First-principles data

| crystal | space group | system | measured | theory | remark | result |
|---|---|---|---|---|---|---|
| ordered SnS₁.₂₅Se₀.₇₅ | #8 | Cm-ordered, unlike-pair fraction 54% | - | PBE+D3(BJ) | - | energy measured from that of the Cm ordering with an unlike-pair fraction of 33% -3.872 meV atom⁻¹ |
| Al₃AsSb₂ | #44 | - | - | PBE+D3(BJ) | - | computed minimum direct energy gap 1.010 eV |
| TlYOSe | #25 | - | - | B3LYP | - | computed Eg 1.51 eV |
| PtCoFe | #12 | (100) in-plane biaxial strain of +3%, no out-of-plane cell relaxation | - | LDA | - | net magnetic moment μ 1.57 Bohr magnetons per atom |
| CuLaSTe | #14 | biaxial ε∥ = +0.75%, (010) plane | - | r2SCAN | - | distance from lanthanum to the furthest atom in its first coordination sphere 3.669 Å; strain component in the direction normal to (010) -0.496 % |
| PtCo₂Si₆ | #71 | (100) in-plane biaxial strain of -2.25%, no out-of-plane cell relaxation | - | PBEsol | - | DOS within ~0.2 eV of EF 0.265 states/eV per atom; energy relative to the unstrained structure 18.61 meV atom⁻¹; average in-plane stress (tensile positive) -10.28 GPa |
| Cu₂Co₃ | #156 | biaxial ε∥ = -2%, (0001) plane | - | PBE | - | atomic volume 11.0 Å³/atom |
| AlLaO₃ | #74 | - | AlLaO3 (perovskite, R-3c): formation enthalpy = -1801.6 kJ/mol (298 K) | PBEsol | - | heat of formation -3.45 eV/atom |
| Ni2Cu2Al | I4/mmm | - | - | SevenNet-l3i5 (machine-learned potential) | doubtful: it relaxed to a cell whose proportions differ from the given one's by over 8%; without LO-TO splitting | ω_max(Γ) 318 cm^-1 |
| RuSr₂O₂S₂ | #44 | - | - | PBE | - | atomic volume 18.5 Å³/atom |
| AuCuAl2O4 | P-6m2 | - | - | PBE | - | orientationally averaged effective hole mass (harmonic average) 0.502 m₀ |
| ZnPtSc₂ | #225 | - | - | PBE | - | DOS within ~0.2 eV of EF 0.586 states/eV per atom; mean Fermi velocity ⟨vF⟩ 4.437 10⁵ m/s |
| Mn3Pt | P63/mmc | +4.5% uniaxial strain along [1-100] | - | r2SCAN | - | density of states at the Fermi level 0.466 states/eV per atom |
| VTaO₄ | #47 | - | - | SCAN | - | DOS within ~0.4 eV of EF 0.298 states/eV per atom; spin polarization near the Fermi level 72.00 %; largest local spin magnetic moment μ_spin 1.814 μB |
| NiCo₃Si₈ | #221 | under an applied pressure of 16 GPa | - | PBE | - | atomic volume 11.9 Å³/atom |
| Si₇Ge₃Sn₄ | #160 | under an applied pressure of 1.5 GPa | - | r2SCAN | - | atomic volume 24.0 Å³/atom |
| Co₃La₂ | #64 | +1.6% uniaxial strain parallel to [001] | - | r²SCAN+rVV10 | - | net magnetic moment μ 0.50 Bohr magnetons per atom |
| WSeTe | - | freestanding sheet, -2% in-plane biaxial strain | - | Stillinger-Weber (force field) | without LO-TO splitting | ω_max(Γ) 342 cm^-1 |
| Zn₃P₂ | #206 | - | Zn3P2 (P42/nmc): band gap = 1.5 eV | PBE0@PBE | - | computed Eg 1.68 eV |
| Sn₃SO₆ | - | freestanding sheet, constrained to the Pb₃SO₆ lattice | - | GLLB-SC | - | average electron effective mass 0.55 m₀ |
| AgGaSeTe | P4mm | on the lattice of InGaSeTe | - | PBEsol | - | ⟨dNN⟩ 2.883 Å; ⟨d⟩ from the Ag site to its 13 NNs 3.236 Å |
| SnTiSe₄ | - | freestanding sheet, +2.4% in-plane biaxial strain | - | PBEsol | doubtful | DOS within ~0.2 eV of EF 0.256 states/eV per atom |
| Zn₂MgS₃ | #9 | - | - | PET-OMat-S (machine-learned potential) | - | heat of formation -1.01 eV/atom |
| HfZrNi6 | P-6m2 | +2% uniaxial strain along [11-20] | - | PBE | doubtful | tension-positive uniaxial stress 3.931 GPa |